DFT results

otherwise clean GaP(110), reaction Ga(CH3)2* → GaCH3* + CH3* (decomposition of an adsorbed fragment; the group's CH3 moves to a surface Ga atom that is bonded to its site, and its Ga atom bonds to a surface Ga atom that is bonded to its site) at two bonded surface atoms (Ga-CH3 and P-Ga(CH3)2), 1.25 nm² cell | r2SCAN+rVV10 (remark: so low a frequency is only rough) | lower bound on the transition state's imaginary frequency 106 cm-1
surface reaction SiCl3N(CH3)2* → N(CH3)2* + SiCl3* on the Si termination of HfSi(210) indexed with b < c < a | optB88-vdW//rev-vdW-DF2 (remark: not checked against measurements) | reaction energy (each species adsorbed separately) -1.27 eV
CCHCHCHC adsorbed on Al-terminated D023-ZrAl3(110) | rev-vdW-DF2 | shortest bond from adsorbate C to surface Al 1.93 Å | shortest bond from adsorbate C to surface Zr 2.33 Å | longest C-C bond length within the adsorbate 1.44 Å | longest C-H bond length within the adsorbate 1.10 Å
CH3N(CH2)CHCH* dissociation to CH3N(CH)CHCH* + H* on the CoSi2(110) surface exposing both Co and Si | optB88-vdW//rev-vdW-DF2 (remark: the same calculation in rev-vdW-DF2 missed its lab check) | activation barrier from the adsorbed reactant 0.59 eV
gas-phase dissociative ionization e⁻ + Te(SMe)2 → Te(SMe) + SMe⁺ (rearranged) + 2 e⁻ | B2GP-PLYP-D3(BJ)//ωB97X-D3(BJ) (remark: not checked against measurements) | thermochemical threshold energy at 0 K 10.01 eV
titanium monosilicide (Pnma, No. 62), Ar(i) migration | DFT-r2SCAN (remark: not checked against measurements; the small cell strains the interstitial, raising its energy; the small cell strains the saddle, raising its energy; the barrier for three-dimensional diffusion is at rougher settings; one hop wasn't confirmed by a DFT saddle, so a barrier may be higher) | migration barrier for diffusion in three dimensions (without zero-point energy) 2.08 eV | migration barrier for diffusion in three dimensions (with zero-point energy) 2.07 eV
ZnTe:Cu (F-43m, N_Cu = 5.6×10²⁰ cm⁻³, 3.12% of Zn sites), periodic dopant array, charge state q = 0, cell fixed to the undoped r2SCAN+rVV10 lattice, no SOC | LAK on r2SCAN geometries (remark: not checked against measurements) | shift on doping of the lowest level into which the valence band edge splits -0.483 eV | spectral weight of the lowest level into which the valence band edge splits 12 % | shift on doping of the second-lowest level into which the valence band edge splits 0.151 eV | spectral weight of the second-lowest level into which the valence band edge splits 86 %
amorphous In-Zn oxide (In:Zn = 2:1), O atom (bonded to 3 In; 3.89 Å from the defect) at an O vacancy holding one H (charge +1; as H on metal; the missing O was bonded to 3 In; nearest metals In at 2.0 Å, In at 2.3 Å, In at 3.4 Å, In at 3.6 Å and In at 3.8 Å) | DFT-r2SCAN (remark: not checked against measurements; a learned potential made the glass; without the cell's charged background, about 0.2 eV higher per unit of positive charge; with the core hole its sign may differ) | initial-state O 1s binding-energy shift (relative to its element's mean in the defect-free film) -0.23 eV | initial-state O 1s binding-energy shift (relative to the same atom without the defect) -0.06 eV
amorphous In2O3, O atom (neighbours In at 2.06 Å (which has 5 O), In at 2.15 Å (5 O), In at 2.20 Å (5 O), In at 2.33 Å (6 O)), defect-free, quenched sample 6, 1 eV broadening, energy scale calibrated to ZnO's measured peak | LAK with a full core hole on r2SCAN geometries (remark: not checked against measurements; a learned potential made the glass) | peak cross-section of the O K-edge absorption (1st of 2 peaks) 1.15 Mb | peak cross-section of the O K-edge absorption (2nd of 2 peaks) 0.68 Mb
amorphous InZnO_x (In/Zn = 5/1), In atom (bonded to 6 O; 3.08 Å from the defect) at interstitial H (charge +1; as a hydroxyl; nearest metals Zn at 2.4 Å, In at 2.6 Å, In at 2.7 Å, In at 3.0 Å and In at 3.1 Å) | HSE06 on r2SCAN geometries (remark: such values missed their lab check, which had only other elements; a learned potential made the glass) | quadrupole coupling C_Q of ¹¹⁵In -314 MHz
AlN:Ga,La (4.17 and 4.17 cat%, respectively), layered hexagonal structure with the layers fixed flat, cell and ions relaxed to zero stress, single Al44Ga2La2N48 SQS cell | DFT (LDA) (remark: not checked against measurements) | lattice constant a 3.318 Å | lattice constant c 4.214 Å
wurtzite GaN (P63mc), Ag on Ga's site, charge -1, spin 1/2, about C3v symmetry, nucleus: N with 4 Ga at 1.96 Å, 5.35 Å from the atom with the most spin | DFT-HSE06 | net p spin on the atom (in its PAW sphere) 0.005 electrons
(-111)-oriented monoclinic HfO2 after surface hydroxylation (2.3 × 10¹⁴ terminal and 2.3 × 10¹⁴ bridging OH groups/cm²), O atom (in C11H19O2; bonded to C, and to Hf of the surface; accepting an H bond from O; one of 2 alike) of reacted 2,2,6,6-tetramethyl-3,5-heptanedione (enol) (split into C11H19O2 (on Hf) and H (on O)), coverage 0.57 × 10¹⁴ cm⁻² | HSE06 ΔSCF on r2SCAN+rVV10 geometries (remark: its lab check passed, but had no case like this; other products may be lower) | core-level O 1s binding energy (from the vacuum level of the adsorbate-free surface, calibrated to one measured line) 536.57 eV | core-level O 1s binding-energy shift (relative to the substrate's own line) 1.38 eV
amorphous In-Ga-Zn oxide (In:Ga:Zn = 1:4:1), Zn atom (bonded to 5 O at 1.97 to 2.10 Å), defect-free, quenched sample 7 | DFT-r2SCAN (remark: such values missed their lab check; a learned potential made the glass) | quadrupole coupling C_Q of ⁶⁷Zn 10.5 MHz | field-gradient asymmetry η 0.77
V_Ga near the SiO2/GaN(1-100) interface, GaN side of interface 2, depth 6.2 Å, 4 N first neighbours | TASK (remark: one site in one model; a metastable level in HSE06; a broken-symmetry spin state; the same calculation in HSE06 missed its lab check) | transition level above valence band of GaN (+1/0) 0.08 eV
α-cristobalite SiO2(101) slab with a surface Cl density of 4.9 atoms/nm², O atom (in O3; bonded to O, and to Si of the surface) of reacted O3 (turned into ClO3 (with Cl from the slab, on Si)), coverage 0.61 × 10¹⁴ cm⁻² | r2SCAN on r2SCAN+rVV10 geometries (remark: other products may be lower) | Bader charge of O (ground state) -0.85 e